DFT results

We ran harmonic transition-state theory on RPBE//rev-vdW-DF2 on *Al(CH₃)ClF → *Al(CH₃)F + *Cl on the Al/Ir-terminated IrAl(110) facet and found that its log10(k1/s⁻¹), forward step, T = 200 °C is 8.7, its log10(k1/s⁻¹), forward step, T = 300 °C is 9.4, its log10(k1/s⁻¹), forward step, T = 400 °C is 10.0, its log10 kb (s⁻¹ per site, unit coverages) at 300 °C is 9.6 and its reactive sticking coefficient at 300 °C (log10) is 0.0.
When the dissociation of adsorbed CH₃CH₂I into adsorbed CH₃CHI and H on Ru(0001) is calculated with harmonic transition-state theory on rev-vdW-DF2 (remark: this method missed its lab check on barriers; only an estimate, as no saddle converged; further bonds break past the saddle), the log10(k1/s⁻¹), forward step, T = 200 °C is 0.0, the log10(k1/s⁻¹), forward step, T = 300 °C is 2.2, the log10(k1/s⁻¹), forward step, T = 400 °C is 3.8 and the reactive sticking coefficient at 300 °C (log10) is -1.8.
When the reaction MoH* → Mo* + H* on Si-terminated hexagonal MoSi2(10-11) is calculated with harmonic transition-state theory on rev-vdW-DF2 (remark: this method missed its lab check on barriers; the barrier may be too low, as DFT didn't follow the whole path), the log10(k1/s⁻¹), forward step, T = 200 °C is 8.9, the log10(k1/s⁻¹), forward step, T = 300 °C is 9.7, the log10(k1/s⁻¹), forward step, T = 400 °C is 10.2 and the log10 kb (s⁻¹ per site, unit coverages) at 300 °C is 7.8.
We ran harmonic transition-state theory on rev-vdW-DF2 on *CH₃N(CH)CH₂ → *CH₃N(CH)CH + *H on the Al/Rh-terminated RhAl(110) facet (remark: this method missed its lab check on barriers) and found that its log10(k1/s⁻¹), forward step, T = 200 °C is 5.9, its log10(k1/s⁻¹), forward step, T = 300 °C is 7.1, its log10(k1/s⁻¹), forward step, T = 400 °C is 7.9 and its log10 kb (s⁻¹ per site, unit coverages) at 300 °C is 8.5.
When the dissociation of adsorbed CH₃O into adsorbed HCHO and H on Mo(321) is calculated with harmonic transition-state theory on RPBE//rev-vdW-DF2, the log10(k1/s⁻¹), forward step, T = 200 °C is 5.4, the log10(k1/s⁻¹), forward step, T = 300 °C is 6.6, the log10(k1/s⁻¹), forward step, T = 400 °C is 7.5 and the log10 kb (s⁻¹ per site, unit coverages) at 300 °C is 7.0.
When decomposition of adsorbed Hf(HBr)(NH) to adsorbed Hf(NH) and adsorbed HBr on Hf/N-terminated HfN(100) is calculated with harmonic transition-state theory on RPBE//rev-vdW-DF2 (remark: the program warned about an electronic state; a pose with a barely broken bond is lower; a lower path, on which other bonds change too, may exist; a reactant or product has no intact minimum), the log10(k1/s⁻¹), forward step, T = 200 °C is 3.9, the log10(k1/s⁻¹), forward step, T = 300 °C is 5.4 and the log10(k1/s⁻¹), forward step, T = 400 °C is 6.4.
When the reaction Ti(N(CH3)2)2Cl2* + Al(N(CH3)2)2* → Al(N(CH3)2)2Cl* + Ti(N(CH3)2)2Cl* on Al-terminated γ-TiAl(110) is calculated with harmonic transition-state theory on optB88-vdW//rev-vdW-DF2 (remark: the same calculation in rev-vdW-DF2 missed its lab check on barriers; close to its periodic image, so may depend on the cell's size; a lower minimum lies just before the saddle), the log10 of the forward rate constant in s⁻¹ at 200 °C, per site at unit coverages is 8.2, the log10 of the forward rate constant in s⁻¹ at 300 °C, per site at unit coverages is 9.1 and the log10 of the forward rate constant in s⁻¹ at 400 °C, per site at unit coverages is 9.7.
We ran harmonic transition-state theory on rev-vdW-DF2 on the reaction WCp2* → W(cyclo[CCHCHCHCH])(Cp)* + H* on W(110) (remark: this method missed its lab check on barriers) and found that its log10(k1/s⁻¹), forward step, T = 200 °C is 10.6, its log10(k1/s⁻¹), forward step, T = 300 °C is 11.0, its log10(k1/s⁻¹), forward step, T = 400 °C is 11.3 and its log10 kb (s⁻¹ per site, unit coverages) at 300 °C is 3.8.
We ran harmonic transition-state theory on optB88-vdW//rev-vdW-DF2 on the reaction Rh(C2H4)2(Cp)* → Rh(C2H4)(Cp)* + C2H4* on Rh(111) precovered with 1.3 (Cp) per nm² (surface cell area 1.57 nm²) (remark: the same calculation in rev-vdW-DF2 missed its lab check on clean surfaces' barriers; may be too fast, as any rise to the separated fragments isn't counted) and found that its log10(k1/s⁻¹), forward step, T = 200 °C is 5.2, its log10(k1/s⁻¹), forward step, T = 300 °C is 7.0 and its log10(k1/s⁻¹), forward step, T = 400 °C is 8.2.
When the surface reaction CH₃C(CH₂)CH₃_ads → CH₃CCH₃_ads + CH₂_ads on tetragonal WSi₂(112), Si termination is calculated with harmonic transition-state theory on rev-vdW-DF2 (remark: this method missed its lab check on barriers), the log10(k1/s⁻¹), forward step, T = 200 °C is -2.6, the log10(k1/s⁻¹), forward step, T = 300 °C is 0.2, the log10(k1/s⁻¹), forward step, T = 400 °C is 2.2 and the reactive sticking coefficient at 300 °C (log10) is -7.2.
When the reaction Ti(CH3)Cl3* + Si* → Ti(CH3)Cl2* + SiCl* on Si-terminated C49-TiSi2(021) (axes a < c < b) is calculated with harmonic transition-state theory on rev-vdW-DF2 (remark: this method missed its lab check on barriers), the log10 of the forward rate constant in s⁻¹ at 200 °C, per site at unit coverages is 7.5, the log10 of the forward rate constant in s⁻¹ at 300 °C, per site at unit coverages is 8.2 and the log10 of the forward rate constant in s⁻¹ at 400 °C, per site at unit coverages is 8.8.
When Ir(CH₂CHCH₂)(CO)* dissociation into Ir(CH₂CHCH₂)* and CO* on Ir(111) is calculated with harmonic transition-state theory on RPBE//rev-vdW-DF2, the log10(k1/s⁻¹), forward step, T = 200 °C is 10.9, the log10(k1/s⁻¹), forward step, T = 300 °C is 11.2, the log10(k1/s⁻¹), forward step, T = 400 °C is 11.4 and the log10 kb (s⁻¹ per site, unit coverages) at 300 °C is 7.7.
When splitting of chemisorbed C₂H₂ into adsorbed CHC and a hydrogen adatom on Al-terminated θ-CuAl₂(001) is calculated with harmonic transition-state theory on rev-vdW-DF2 (remark: this method missed its lab check on barriers), the log10(k1/s⁻¹), forward step, T = 200 °C is -1.5, the log10(k1/s⁻¹), forward step, T = 300 °C is 1.2, the log10(k1/s⁻¹), forward step, T = 400 °C is 3.0 and the reactive sticking coefficient at 300 °C (log10) is 0.0.
When CH₂NHC(a) → CH₂NC(a) + H(a) on the Si-terminated (111) face of CoSi₂ is calculated with harmonic transition-state theory on rev-vdW-DF2 (remark: this method missed its lab check on barriers), the log10(k1/s⁻¹), forward step, T = 200 °C is 0.6, the log10(k1/s⁻¹), forward step, T = 300 °C is 2.8, the log10(k1/s⁻¹), forward step, T = 400 °C is 4.4 and the log10 kb (s⁻¹ per site, unit coverages) at 300 °C is 4.4.
We ran harmonic transition-state theory on RPBE//rev-vdW-DF2 on the reaction Rh(acac)* → Rh(CH3C(O)CHC(CH2)O)* + H* on Si-terminated MnP-type RhSi(011) (axes b < a < c) (acac: acetylacetonate) (remark: the barrier may be too low, as DFT didn't follow the whole path) and found that its log10(k1/s⁻¹), forward step, T = 200 °C is 8.6, its log10(k1/s⁻¹), forward step, T = 300 °C is 9.5, its log10(k1/s⁻¹), forward step, T = 400 °C is 10.0 and its log10 kb (s⁻¹ per site, unit coverages) at 300 °C is 12.6.
We ran harmonic transition-state theory on rev-vdW-DF2 on the splitting of adsorbed CHCCH into adsorbed CHCC and one hydrogen adatom on the nitrogen-terminated (101̄1) plane of epsilon-phase TaN (remark: this method missed its lab check on barriers) and found that its log10(k1/s⁻¹), forward step, T = 200 °C is 5.7, its log10(k1/s⁻¹), forward step, T = 300 °C is 7.2, its log10(k1/s⁻¹), forward step, T = 400 °C is 8.2 and its log10 kb (s⁻¹ per site, unit coverages) at 300 °C is 3.8.
We ran harmonic transition-state theory on optB88-vdW//rev-vdW-DF2 on the CH₃C(O)CHC(CH₂)O* + O* → CH₂C(O)CHC(CH₂)O* + OH* step on the (0001) surface of Co (remark: the same calculation in rev-vdW-DF2 missed its lab check on barriers; the barrier may be too low, as DFT didn't follow the whole path) and found that its log10 of the forward rate constant in s⁻¹ at 200 °C, per site at unit coverages is 3.1, its log10 of the forward rate constant in s⁻¹ at 300 °C, per site at unit coverages is 4.8, its log10 of the forward rate constant in s⁻¹ at 400 °C, per site at unit coverages is 6.0 and its log10 kb (s⁻¹ per site, unit coverages) at 300 °C is 7.1.
We ran harmonic transition-state theory on rev-vdW-DF2 on the NH₃* → NH₂* + H* step on the Si-terminated IrSi(011) slab (axes b < a < c) (remark: this method missed its lab check on barriers) and found that its log10(k1/s⁻¹), forward step, T = 200 °C is 6.5, its log10(k1/s⁻¹), forward step, T = 300 °C is 7.5, its log10(k1/s⁻¹), forward step, T = 400 °C is 8.2, its log10 kb (s⁻¹ per site, unit coverages) at 300 °C is 5.9 and its reactive sticking coefficient at 300 °C (log10) is 0.0.
We ran harmonic transition-state theory on optB88-vdW//rev-vdW-DF2 on the SiI₂CH₃* → SiICH₃* + I* step on the Si-terminated PtSi(011) slab (axes b < a < c) (remark: the same calculation in rev-vdW-DF2 missed its lab check on barriers; no saddle, as the path falls straight to the products) and found that its log10(k1/s⁻¹), forward step, T = 200 °C is 9.8, its log10(k1/s⁻¹), forward step, T = 300 °C is 10.3, its log10(k1/s⁻¹), forward step, T = 400 °C is 10.6 and its log10 kb (s⁻¹ per site, unit coverages) at 300 °C is 7.8.
When the reaction H2* + F* → HF* + H* on Mo/N-terminated β-Mo2N(001) is calculated with harmonic transition-state theory on RPBE//rev-vdW-DF2, the log10 of the forward rate constant in s⁻¹ at 200 °C, per site at unit coverages is 1.3, the log10 of the forward rate constant in s⁻¹ at 300 °C, per site at unit coverages is 3.5, the log10 of the forward rate constant in s⁻¹ at 400 °C, per site at unit coverages is 5.1 and the log10 kb (s⁻¹ per site, unit coverages) at 300 °C is 11.9.
When the reaction Ni(CH2CHCH2)(Cp)* + O* → Ni(CH2CHCH)(Cp)* + OH* on Ni(111) is calculated with harmonic transition-state theory on r2SCAN+rVV10//rev-vdW-DF2 (remark: the same calculation in rev-vdW-DF2 missed its lab check on barriers), the log10 of the forward rate constant in s⁻¹ at 200 °C, per site at unit coverages is 4.7, the log10 of the forward rate constant in s⁻¹ at 300 °C, per site at unit coverages is 6.0, the log10 of the forward rate constant in s⁻¹ at 400 °C, per site at unit coverages is 7.0 and the log10 kb (s⁻¹ per site, unit coverages) at 300 °C is -9.5.
When ring ligand loss from adsorbed Nb(cyclo[CCHCHCHCH]) to give Nb* and cyclo[CCHCHCHCH]* on the Si termination of NbSi₂(101̄2) is calculated with harmonic transition-state theory on RPBE//rev-vdW-DF2 (remark: the surface itself rearranges; a much lower path may exist; DFT didn't follow the whole path; the saddle is mainly another motion than the bond's breaking), the log10(k1/s⁻¹), forward step, T = 200 °C is -17.4, the log10(k1/s⁻¹), forward step, T = 300 °C is -12.1, the log10(k1/s⁻¹), forward step, T = 400 °C is -8.3 and the log10 kb (s⁻¹ per site, unit coverages) at 300 °C is 3.3.
We ran harmonic transition-state theory on optB88-vdW//rev-vdW-DF2 on the decomposition of *CH₂CCCCH₂ to *CH₂CC and *CH₂C over ScSi(010) terminated by both Sc and Si (lattice constants c < a < b) (remark: the same calculation in rev-vdW-DF2 missed its lab check on barriers) and found that its log10(k1/s⁻¹), forward step, T = 200 °C is -0.6, its log10(k1/s⁻¹), forward step, T = 300 °C is 1.8, its log10(k1/s⁻¹), forward step, T = 400 °C is 3.4, its log10 kb (s⁻¹ per site, unit coverages) at 300 °C is 3.7 and its reactive sticking coefficient at 300 °C (log10) is 0.0.
We ran harmonic transition-state theory on r2SCAN+rVV10//rev-vdW-DF2 on the reaction Ti(N(CH3)2)3(Cp)* → Ti(CH3NCH2)(N(CH3)2)2(Cp)* + H* on Al-terminated Al3Ti(110) (remark: the same calculation in rev-vdW-DF2 missed its lab check on barriers) and found that its log10(k1/s⁻¹), forward step, T = 200 °C is 0.2, its log10(k1/s⁻¹), forward step, T = 300 °C is 2.2, its log10(k1/s⁻¹), forward step, T = 400 °C is 3.7 and its reactive sticking coefficient at 300 °C (log10) is -8.3.